{"formula": "CrHfF6", "sg": "I4/mmm", "xc": "r²SCAN+U", "net magnetic moment μ [μ_B/atom]": 0.0}
{"formula": "Na2P2S6", "sg": "P21/m", "xc": "DFT-r2SCAN", "modulus of rigidity [GPa]": 5, "Young's modulus [GPa]": 14}
{"formula": "Be15 Ni2 Ta2", "sg": "R-3m", "xc": "the RPA on the volume (on r²SCAN's orbitals)", "RPA equilibrium volume [Å3/atom]": 9.01}
{"formula": "Ca3Pd4P4", "sg": "Immm", "case": "double counting: fixed, bands: pbesol, kelvin: 600", "xc": "PBEsol+DMFT at 600 K with a fixed double counting", "smaller of the magnetic-ion shares of the valence and conduction band edge states in DMFT, taken as 0 when no gap exists or a wide band sets it [%]": 0.00}
{"formula": "Br8 Fe7 O18 Sb10", "sg": "P-1", "xc": "derived from the RPA on the spins' coupling (on r²SCAN+U's orbitals)", "remark": "too small to rank the orders", "RPA stabilization energy of the lowest antiferro- or ferrimagnetic order over FM [meV per magnetic atom]": 3.5}
{"formula": "Bi4 In3 Tl1", "sg": "P-43m", "case": "non-spin-polarized", "xc": "r²SCAN+rVV10", "modulus of rigidity [GPa]": 11.8, "Young's modulus [GPa]": 31.6}
{"formula": "O15 Sr1 V10", "sg": "Cmce", "xc": "r²SCAN+U", "remark": "the magnetic order is undecided", "net magnetic moment μ [μ_B/atom]": 0.0}
{"formula": "Co2 Ga3 Y1", "sg": "P6/mmm", "case": "temperature: 300", "xc": "PET-OMat, anharmonic (SCPH), static frequency at 300 K, on a structure that the potential relaxed and DFT didn't", "static SCPH frequency of the lowest zone-center optical mode at room temperature using an MLIP [cm^-1]": 74}
{"formula": "Cd5 Se4 Te1", "sg": "P3m1", "xc": "r²SCAN+rVV10", "B0 [GPa]": 51}
{"formula": "Cs3AsS4", "sg": "I-43m", "case": "(310) surface", "xc": "DFT-r2SCAN", "remark": "perhaps lowered by a distortion", "γ_surf [J/m²]": 0.2}
{"formula": "Ba3 Mo2 O8(11-1) surface", "sg": "C2/c", "xc": "DFT-r2SCAN", "remark": "perhaps lowered by a distortion", "γ_surf [J/m²]": 0.5}
{"formula": "Au3 Bi4 Pr3", "sg": "I-43d", "xc": "DFT-HSE06", "remark": "4f levels left out", "theoretical bandgap energy [eV]": 0.7}
{"formula": "Ruddlesden-Popper Sr3Mn2O7", "xc": "PBEsol+DMFT at 600 K, paramagnetic", "maximum DMFT instantaneous local moment √⟨m_z²⟩ [μB]": 3.14, "DMFT long-time local moment along one axis in the paramagnetic state, maximum over sites [μB]": 2.93, "DMFT-calculated electronic gap of the paramagnet [eV]": 1.1}
{"formula": "antiperovskite Co3ZnN(111) surface", "xc": "DFT-r2SCAN", "γ_surf [J/m²]": 1.8}
{"formula": "Cu1 K1 Se2(011) surface", "sg": "Pmmm", "xc": "r²SCAN+rVV10", "E_vac − EF [eV]": 4.6}
{"formula": "B1 Sc3 Sn1", "sg": "Pm-3m", "xc": "r²SCAN+rVV10", "modulus of rigidity [GPa]": 76.3, "Young's modulus [GPa]": 178}
{"formula": "ThAlSi2", "sg": "P-3m1", "case": "(0001) surface", "xc": "DFT-r2SCAN", "γ_surf [J/m²]": 0.8}
{"formula": "In1 S3 Sb1", "sg": "P21/m", "xc": "DFT-HSE06", "theoretical Eg (direct) [eV]": 1.88, "bandgap calculated with spin–orbit coupling (SOC) [eV]": 1.34}
{"formula": "Gd1 La3 O1", "sg": "P4/mmm", "xc": "DFT-r2SCAN", "E_f [eV atom⁻¹]": -1.2}
{"formula": "magnesium tetraboride (MgB4)", "sg": "Pnma", "xc": "DFT-HSE06", "theoretical bandgap energy [eV]": 0.7}
{"formula": "WC-type ZrSe", "sg": "P-6m2", "xc": "G0W0 from HSE06 with spin-orbit coupling", "G₀W₀ margin of the topological class [eV]": 0.16}
{"formula": "cubic lithium zinc antimonide(111) surface", "xc": "DFT-r2SCAN", "remark": "may be polar", "γ_surf [J/m²]": 0.5}
{"formula": "Co8Pt3", "sg": "C2/m", "xc": "DFT-r2SCAN", "B0 [GPa]": 218}
{"formula": "CoBe3", "sg": "I4/mmm", "case": "(101) surface", "xc": "DFT-r2SCAN", "E_vac − EF [eV]": 4.2}
{"formula": "Mg1 O3 V1", "sg": "Pnma", "xc": "spin-polarised G0W0 from HSE06", "energy of the lowest unoccupied d state relative to the CBM (G0W0 on HSE06) [eV]": 0.00}
{"formula": "CuAu-I ordered InGaAs2", "sg": "P-4m2", "xc": "r²SCAN+rVV10", "mass per unit volume [g/cc]": 5.50, "decomposition energy ΔEd (compound minus competing phases) [meV per atom]": 23, "cohesive energy per atom [eV atom⁻¹]": 3.33}
{"formula": "spinel CdV2O4", "xc": "DFT-r2SCAN", "mass per unit volume [g/cc]": 5.64, "decomposition energy ΔEd (compound minus competing phases) [meV per atom]": 33, "cohesive energy per atom [eV atom⁻¹]": 5.37, "expt.": "density 5500 kg/m³, or 5.5 g/cm³"}
{"formula": "Co1 In2(001) surface", "sg": "Fddd", "case": "non-spin-polarized", "xc": "DFT-PBEsol", "γ_surf [J/m²]": 1.0}
{"formula": "BiNb2O6", "sg": "C2/m", "xc": "DFT-r2SCAN", "net magnetic moment μ [μ_B/atom]": 0.0}
{"formula": "Ag2 Hg1 S3 Si1 Te1(010) surface", "sg": "Cm", "xc": "r²SCAN+rVV10", "γ_surf [J/m²]": 0.5}
{"formula": "TlNiP3O9", "sg": "R3", "xc": "r²SCAN+U", "atomic volume [Å3/atom]": 15}
{"formula": "HgCd3Te4", "sg": "P-43m", "xc": "r²SCAN+rVV10", "modulus of rigidity [GPa]": 13, "Young's modulus [GPa]": 37}